First-principles data

With LDA, we obtain for orthorhombic SSe2Y2 (Immm) an electron band mass of 0.37 m_e.